Calculated properties

compound  case  theory  result
transition state of the gas-phase ligand exchange MoCp2Cl2 + BH3 → MoHCp2Cl + BH2Cl  on the singlet surface  ωB97X-D3(BJ)  Mo-Cl distance (breaking bond) 3.12 Å; Mo-Cl Mayer bond order (breaking bond) 0.26; B-H distance (breaking bond) 1.23 Å; B-H Mayer bond order (breaking bond) 0.72; Mo-H distance (forming bond) 2.25 Å; Mo-H Mayer bond order (forming bond) 0.20
gas-phase ligand-exchange reaction MoO2Br2 + TiCl4 → MoO2BrCl + TiBrCl3  -  ωB97X-D3(BJ)  Mo-Cl distance (new bond in the first product) 2.24 Å; Mo-Cl Mayer bond order (new bond in the first product) 1.00; Hirshfeld charge on the Mo in the first product 0.86 e; Ti-Br distance (new bond in the second product) 2.30 Å; Ti-Br Mayer bond order (new bond in the second product) 1.21; Hirshfeld charge on the Ti in the second product 0.39 e